Simulation summary

MgZn3O4 [P3m1], -1.2% biaxial strain in the (11-20) plane by PBEsol → harmonic average of the effective mass of holes over crystal directions 0.727 m_0, elastic strain energy 2.015 meV per atom, mean in-plane stress σ∥ (positive = tensile) -2.068 GPa
wurtzite MgO [P63mc], at 6 GPa by WC → harmonic average of the effective mass of holes over crystal directions 0.833 m_0
rutile-type silica, at 8 GPa by BLYP+D3 → harmonic average of the effective mass of holes over crystal directions 1.293 m_0, modulus of rigidity (Hill average) 204.0 GPa, E_VRH 499.0 GPa, single-crystal elastic constant C11 413.5 GPa, single-crystal elastic constant C12 231.7 GPa; vs observed: SiO2 (stishovite (rutile structure), P42/mnm) at ambient pressure: C11 = 453 GPa (298 K), C12 = 211 GPa (298 K); SiO2 (stishovite, P42/mnm): Young's modulus = 536.16 GPa (298 K, isotropic aggregate average from single-crystal elastic constants); SiO2 (stishovite, P42/mnm) at ambient pressure: shear modulus = 220 GPa
In₂GaAlO₆ (indium gallium aluminum oxide) [P6̄m2, No. 187], at 8 GPa by LDA (remark: doubtful) → harmonic average of the effective mass of holes over crystal directions 1.816 m_0
Ga₅ScN₆ (gallium scandium nitride) [R3, No. 146], keeping the Ga₅AlN₆ lattice by mBJ → harmonic average of the effective mass of holes over crystal directions 0.827 m_0
CNa₂SeZn₂ [P4mm, No. 99], ε_[001] = +1.2%, uniaxial by PBEsol → harmonic average of the effective mass of holes over crystal directions 0.694 m_0, elastic strain energy -0.007 meV per atom, uniaxial stress σ (positive in tension) 0.444 GPa
ScPb₂NbO₆ (scandium lead niobium oxide) [Pmm2, No. 25], ε_[010] = +0.8%, uniaxial by TPSS (remark: doubtful) → harmonic average of the effective mass of holes over crystal directions 0.539 m_0
Sr₂HfTiO₆ (strontium hafnium titanium oxide) [Amm2, No. 38], biaxially strained by -1% in the (001) plane by PBEsol (remark: doubtful) → harmonic average of the effective mass of holes over crystal directions 1.311 m_0
SnSi7C8 [Cm], +1% biaxial strain in the (001) plane, other dimensions held by PBEsol → harmonic average of the effective mass of holes over crystal directions 0.648 m_0, elastic strain energy 3.549 meV per atom, mean in-plane stress σ∥ (positive = tensile) 5.190 GPa
ZnSn₃O₄ (zinc tin oxide) [P4mm, No. 99] by LDA → harmonic average of the effective mass of holes over crystal directions 0.965 m_0
RbNiCl3 [P63/mmc], -2.25% biaxial strain in the (0001) plane, other dimensions held by r2SCAN (remark: doubtful) → harmonic average of the effective mass of holes over crystal directions 1.304 m_0
PZT 50/50 (Pb₂ZrTiO₆) [Amm2, No. 38] by r2SCAN+rVV10 (remark: doubtful) → harmonic average of the effective mass of holes over crystal directions 0.613 m_0
AlGeKO₄ [P31c, No. 159], keeping the KAlSiO₄ lattice by PBEsol (remark: doubtful) → harmonic average of the effective mass of holes over crystal directions 2.193 m_0
LiNb₂AgO₆ (lithium niobium silver oxide) [R32, No. 155] by PBEsol → harmonic average of the effective mass of holes over crystal directions 1.810 m_0
Cs2Au2I3Cl3 [Fmm2], -1.2% uniaxial strain along [001] by PBE → harmonic average of the effective mass of holes over crystal directions 0.301 m_0, uniaxial stress σ (positive in tension) -0.188 GPa
Ca₂BiVO₆ (calcium bismuth vanadium oxide) [I4/m, No. 87] by LDA → harmonic average of the effective mass of holes over crystal directions 0.303 m_0